Calculated properties

| Compound | Symmetry | Case | Method | Remark | Defect formation enthalpy ΔH_f [eV] |
|---|---|---|---|---|---|
| Zn3In2O6 | R3m | neutral O vacancy (V(O)) (site 6 of 6), 33-atom cell, from the pure elements | MACE-MPA-0 (machine-learned potential) | - | 4.18 |
| 1T-PtSe2 | - | neutral Pt vacancy (V(Pt)), 27-atom cell, Se-rich | PET-MAD-S 1.6 (machine-learned potential) | doubtful: it includes the strain energy of another functional's geometry | 0.95 |